Computed values

Q: What does DFT (LDA) give for AgAlSnTe$_{4}$ (I$\bar{4}$, no. 82)?
A: The electron band mass is 0.38 mₑ.

Task: estimate the r²SCAN+D3(BJ) result for S$_{4}$SeZr (P2/m, no. 10) (remark: without LO-TO splitting).
Answer: maximum zone-center phonon frequency (no LO-TO splitting) 338 cm^-1

Q: What does DFT-PBEsol give for YMn2Ga2C (P4/mmm) (-2% uniaxial strain along [100])?
A: The average DOS within approximately ±0.2 eV of the Fermi level is 0.548 states/eV per atom, the degree of spin polarisation around E$_{F}$ is -17.25 %, the maximum site-projected spin moment is 1.004 μ_B, the strain energy is 5.762 meV/atom and the σ (uniaxial, tension positive) is -6.822 GPa.

Q: What does DFT-r2SCAN give for Hg$_{3}$Te$_{7}$Zn$_{4}$ (I$\bar{4}$m2, no. 119)?
A: The ΔH$_{f}$ is -0.39 eV atom⁻¹.

Experiment gives SnS2 (berndtite, P-3m1) a bulk modulus of 29 GPa (single crystal, isothermal, linear P-V fit to 5 GPa, static compression).
Task: estimate the PET-OMAD-S (machine-learned potential) result for SnS2 (Fd-3m).
Answer: compression modulus 41 GPa

Task: estimate the DFT-HSE06 result for La$_{2}$MgNTl (P4/mmm, no. 123).
Answer: elastic stiffness c33 95.50 GPa, elastic stiffness c44 64.86 GPa, ν$_{H}$ 0.234, aggregate compressional wave velocity V$_{P}$ 4.341 km/s, transverse elastic wave velocity in the polycrystal 2.560 km/s and Debye temperature from elastic wave velocities 293.2 K

Q: What does DFT-r2SCAN give for Ag$_{3}$Sb (Pmmn, no. 59) (+1.5% equibiaxial strain in (010)) (remark: without LO-TO splitting)?
A: The maximum zone-center phonon frequency (no LO-TO splitting) is 139 cm^-1.

Q: What does DFT-PBEsol give for CsI$_{6}$K$_{4}$Na (C2/m, no. 12)?
A: The cell volume per atom is 43.3 Å³ per atom.